Calculated properties

Task: estimate the r²SCAN+U shifted to the HSE06 gap result for CoCrO4 (space group Cmcm, #63).
Answer: calculated offset of the absorption onset above the band gap 0.01 eV, absorption threshold for vertical transitions at α = 10 μm⁻¹ 2.98 eV, optical absorption coefficient for vertical transitions at a wavelength of 589 nm 0.00 per μm and ideal PCE at 0.5 μm absorber thickness (direct transitions only) 10.1 %

Task: estimate the r²SCAN+rVV10 shifted to the HSE06 gap result for Ba5P4 (space group Pnma, #62).
Answer: refractive index at 589 nm for light polarized along a 3.53, b-axis refractive index at 589 nm 3.72 and refractive index along the c axis at 589 nm 3.77

Q: What does r2SCAN meta-GGA give for ordered CuTe0.25Se0.75 (space group Pmn2_1, #31)?
A: The calculated band gap is 0.00 eV.

Task: estimate the r²SCAN+U result for MgTi3V5O16 (space group P1).
Answer: hole effective mass perpendicular to the ac plane 9.9 m0, effective hole mass 12° away from the [10−1] direction 28 m0 and effective hole mass 13° away from the [101] direction 48 m0

Q: What does HSE06 hybrid DFT give for Ag2HgSiTeS3 (space group Cm, #8)?
A: The calculated band gap is 1.10 eV.

Q: What does r2SCAN meta-GGA give for Ba3Al11 (space group Immm, #71)?
A: The imaginary part of the dielectric constant due to interband transitions at 3 eV is 15 and the imaginary part of the dielectric constant due to interband transitions at 5 eV is 3.7.

Q: What does r²SCAN+rVV10 shifted to the HSE06 gap give for C6H6ClN3 (space group P2_1/c, #14)?
A: The absorption threshold for vertical transitions at α = 1 μm⁻¹ is 4.06 eV, the calculated offset of the absorption onset above the band gap is 0.22 eV, the absorption threshold for vertical transitions at α = 10 μm⁻¹ is 4.48 eV, the optical absorption coefficient for vertical transitions at a wavelength of 589 nm is 0.00 per μm and the ideal PCE at 0.5 μm absorber thickness (direct transitions only) is 0.0 %.

Task: estimate the r2SCAN meta-GGA result for CuZn2(PO4)2 (space group P-1).
Answer: splitting between the top valence band and the next same-spin band 0.29 eV

Task: estimate the r²SCAN+U result for Mn6O11F (space group C2, #5).
Answer: shear modulus G 109 GPa, elastic modulus (E) 279 GPa, Poisson's ratio σ 0.29, mass density 5.08 g cm⁻³, bulk modulus −V(∂P/∂V) 214 GPa and universal anisotropy index A^U 1.8

Task: estimate the r2SCAN meta-GGA result for Na3Ga3GeO8 (space group R-3m, #166).
Answer: m_h (∥ ab) 1.2 m0

Q: What does r2SCAN meta-GGA give for BaLuF5 (space group C2/c, #15)?
A: The main component V_zz of the EFG tensor at Ba is 5.22 ×10²¹ V/m², the asymmetry parameter η of the Ba EFG tensor is 0.88, the Ba quadrupolar coupling magnitude is 29.8 MHz, the highest NQR transition frequency for Ba is 16.7 MHz, the main component V_zz of the EFG tensor at Lu is -11.6 ×10²¹ V/m² and the asymmetry parameter η of the Lu EFG tensor is 0.75.

Q: What does r²SCAN+rVV10 give for Rb2GdYSe4 (space group P-3m1, #164)?
A: The energy above the hull (EAH) is 2 meV atom⁻¹, the E_coh is 4.66 eV per atom and the mass density is 5.00 g cm⁻³.

Q: What does r²SCAN+rVV10 give for Tl2PaSb2Se6 (space group C2/m, #12)?
A: The n-type DOS effective mass is 1.7 m0, the conduction band effective density of states N_c at room temperature is 5.4e+19 cm⁻³, the gap to the next-higher conduction band in the same spin channel is 0.00 eV, the hole DOS effective mass is 20 m0, the N_V (300 K) is 2.3e+21 cm⁻³ and the splitting between the top valence band and the next same-spin band is 1.10 eV.

Task: estimate the r2SCAN meta-GGA result for Sc6Ga2CN (space group Fm-3m, #225).
Answer: ω_p 2.36 eV, rms band velocity at the Fermi level 3.20 ×10⁵ m/s and product of electrical resistivity ρ and carrier mean free path λ 29.1 ×10⁻¹⁶ Ω m²

Q: What does r²SCAN+rVV10 give for ThSe2I2 (space group P-1)?
A: The energy above the hull (EAH) is 0.0 meV atom⁻¹, the E_coh is 4.27 eV per atom, the mass density is 5.75 g cm⁻³ and the formation enthalpy with spin-orbit coupling is -1.328 eV per atom.

Task: estimate the r²SCAN+U result for CdNiRhF6 (space group P-31c, #163).
Answer: local magnetic moment on Ni 1.75 Bohr magnetons and local magnetic moment on Rh -0.71 Bohr magnetons

Q: What does r2SCAN meta-GGA give for Nb2WZn (space group P4/mmm)?
A: The imaginary part of the dielectric constant due to interband transitions at 3 eV is 22 and the imaginary part of the dielectric constant due to interband transitions at 5 eV is 13.

Task: estimate the r2SCAN meta-GGA result for Li3Pa2ZrSe6 (space group C2/m, #12).
Answer: max. atomic-sphere spin moment m_s 1.32 Bohr magnetons

Q: What does r2SCAN meta-GGA give for V3Mo2 (space group R-3m)?
A: The shear modulus G is 70.3 GPa, the elastic modulus (E) is 191 GPa, the Poisson's ratio σ is 0.36, the mass density is 8.11 g cm⁻³, the bulk modulus −V(∂P/∂V) is 224 GPa and the universal anisotropy index A^U is 0.89.

Task: estimate the r2SCAN meta-GGA result for GaBF4 (space group Pnma, #62).
Answer: main component V_zz of the EFG tensor at Ga -1.19 ×10²¹ V/m², asymmetry parameter η of the Ga EFG tensor 0.09, Ga quadrupolar coupling magnitude 4.93 MHz, highest NQR transition frequency for Ga 2.47 MHz, main component V_zz of the EFG tensor at B -0.21 ×10²¹ V/m² and asymmetry parameter η of the B EFG tensor 0.14

Q: What does r2SCAN meta-GGA give for Ba3Pt2Zn2 (space group Immm, #71)?
A: The spectral width of the hyperbolic regime is 0.00 eV and the absorptive part ε_2 of the interband dielectric function averaged from 800 to 2500 nm is 26.

Q: What does r²SCAN+rVV10 give for C12H18O7 (space group P-1, #2)?
A: The energy above the hull (EAH) is 182 meV atom⁻¹, the E_coh is 4.63 eV per atom and the mass density is 1.41 g cm⁻³.

Q: What does r2SCAN meta-GGA give for Rb4La3PuO8 (space group R-3m, #166)?
A: The net magnetization is 0.31 μ_B/atom.

Task: estimate the r²SCAN+U result for ordered Ba0.375Sr0.625MoO3 (space group P222, #16).
Answer: ΔE_f -2.63 eV per atom

Task: estimate the r2SCAN meta-GGA result for Sc4GeAs3 (space group Pm-3m, #221).
Answer: As 4s orbital occupancy per atom 1.6, centroid of the occupied As 4s PDOS (E_F = 0) -10.38 eV, As 4p orbital occupancy per atom 4.0 and centroid of the occupied As 4p PDOS (E_F = 0) -2.28 eV

Task: estimate the r2SCAN meta-GGA result for Sc2PtAl8 (space group P4/mmm).
Answer: perceptual lightness L* 80, CIELAB a* -1, b* value -1 and metric chroma C*_ab 2

Q: What does r²SCAN+rVV10 give for C26H31NO3 (space group P1)?
A: The elastic modulus c45 is 1.1 GPa, the elastic modulus c46 is -0.9 GPa and the elastic modulus c56 is 0.2 GPa.

Task: estimate the r²SCAN+rVV10 result for Fr2Pu3S6 (space group C2/m).
Answer: main component V_zz of the EFG tensor at Fr -31.9 ×10²¹ V/m² and asymmetry parameter η of the Fr EFG tensor 0.00

Q: What does r2SCAN meta-GGA give for Pd2GeSb (space group Pmc2_1, #26)?
A: The electronic density of states at the Fermi level N(E_F) is 0.41 per eV per atom.

Q: What does r2SCAN meta-GGA give for Zr4AgIn5 (space group P4/mmm, #123)?
A: The shortest Ag–In bond length is 2.98 angstrom and the shortest Zr–In bond length is 3.11 angstrom.

Task: estimate the r2SCAN meta-GGA result for NaLuBeSe3 (space group Cmcm).
Answer: electron band mass 0.53 m0

Q: What does r²SCAN+rVV10 give for Ba2IrSnN (space group P4/mmm, #123)?
A: The ρλ figure of merit along the worst transport axis is 21.5 ×10⁻¹⁶ Ω m².